Within r2SCAN+rVV10, a C atom (in CHO2; bonded to H and 2 O) of reacted HCOOH (split into CHO2 (on Si) and H (on O)) on dried amorphous SiO2, with strained, exposed Si and 1.4 free OH per nm² (coverage 0.69 per nm²) (remark: one small patch, and a learned potential made the glass; the surface is metastable, as it has a lower form; other products may be lower) is found to have a length of the C–H bond of 1.10 Å, a minimum bond distance r_min(C–O) of 1.20 Å, a longest C–O bond of 1.34 Å and a Δz above the uppermost heavy atom of the adsorbate-free surface of 1.0 Å.
Within PBEsol ΔSCF on r2SCAN+rVV10 geometries, an N atom (bonded to 2 C and Ta; one of 3 alike) of intact adsorbed Ta(NMe2)5 on bare amorphous InGaZnO4 (coverage 0.86 per nm²) (remark: not checked against measurements; one small patch, and a learned potential made the glass; partly dissociated, with a bond stretched by over 18%; at best metastable, as a reacted form is lower; a bond of the surface opens) is found to have a core-level N 1s binding-energy shift (relative to N bonded to 2 C and Ta in gaseous Ta(NMe2)5, 1.45, 1.45 and 2.04 Å from its heavy neighbours) of 0.64 eV.